Computed values

ZnIn2SeS3 (space group No. 10), (001) facet by r²SCAN → surface formation energy 0.04 J/m2
niobium mononitride (NbN) (space group No. 225), (110) facet by r²SCAN (remark: perhaps lowered by a distortion) → surface formation energy 1.83 J/m2
Ca2Au3Ga2 (space group Cmcm), (111) surface by GGA-PBEsol → surface formation energy 0.93 J/m2
Bi3NbO7 (space group No. 2), (01-2) facet by r2SCAN+rVV10 (remark: perhaps lowered by a distortion) → surface formation energy 0.65 J/m2
V3GaN (space group No. 63), (131) facet by r²SCAN → surface formation energy 2.17 J/m2
HfZr (space group P-6m2), (10-11) surface by r²SCAN → surface formation energy 1.97 J/m2
GaNbI8 (space group No. 12), (010) facet by r2SCAN+U → surface formation energy 0.04 J/m2
TaMn3Pd12 (space group No. 123), (113) facet by r²SCAN → surface formation energy 1.74 J/m2
Mg2HgZn2Se5 (space group No. 119), (001) facet by r2SCAN+rVV10 → surface formation energy 0.34 J/m2
Fe3AlSi2 (space group No. 191), (10-10) facet by r²SCAN → surface formation energy 1.95 J/m2
GaAl2P3 (space group No. 9), (101) facet by r²SCAN → surface formation energy 1.00 J/m2
Cu2HgSiSeS3 (space group No. 8), (010) facet by r²SCAN → surface formation energy 0.49 J/m2
Fe4Zn (space group R-3m), (11-20) surface by r²SCAN → surface formation energy 2.13 J/m2
C15 ZrZn2 (space group Fd-3m), (331) surface by r²SCAN → surface formation energy 1.82 J/m2
Tl2Ag2GeTe4 (space group No. 13), (012) facet by r2SCAN+rVV10 (remark: perhaps lowered by a distortion) → surface formation energy 0.22 J/m2
InTeS2 (space group R-3m), (01-15) surface by r2SCAN+rVV10 → surface formation energy 0.19 J/m2